r²SCAN+U+rVV10 predicts that K3V3O8 (P-3m1) has a net spin moment of 0.0 μ_B/atom.
r2SCAN gives a (11-22) slab of intermetallic LiIrGa (No. 194) a surface energy γ of 1.3 J/m^2.